Simulation summary

C14H12ClN3OS in P-1 / r²SCAN+rVV10 shifted to the HSE06 gap / onset of direct absorption at 1 per μm 3.57 eV / calculated onset above band gap 0.24 eV / onset of direct absorption at 10 per μm 3.66 eV / direct absorption at 589 nm 0.00 per μm / efficiency of an ideal solar cell 0.5 μm thick by direct absorption 1.1 %
Th2O(AsO3)(AsO4) in Cm / r²SCAN shifted to the HSE06 gap / onset of direct absorption at 1 per μm 4.89 eV / calculated onset above band gap 0.17 eV / onset of direct absorption at 10 per μm 4.98 eV / direct absorption at 589 nm 0.00 per μm / efficiency of an ideal solar cell 0.5 μm thick by direct absorption 0.0 %
barium platinate in No. 12 / r²SCAN shifted to the HSE06 gap / onset of direct absorption at 1 per μm 4.18 eV / calculated onset above band gap 0.65 eV / onset of direct absorption at 10 per μm 4.48 eV / direct absorption at 589 nm 0.00 per μm / efficiency of an ideal solar cell 0.5 μm thick by direct absorption 0.0 %
CuAs2O6 in C2/c / r²SCAN shifted to the HSE06 gap / onset of direct absorption at 1 per μm 3.88 eV / calculated onset above band gap 0.28 eV / onset of direct absorption at 10 per μm 3.97 eV / direct absorption at 589 nm 0.00 per μm / efficiency of an ideal solar cell 0.5 μm thick by direct absorption 0.1 %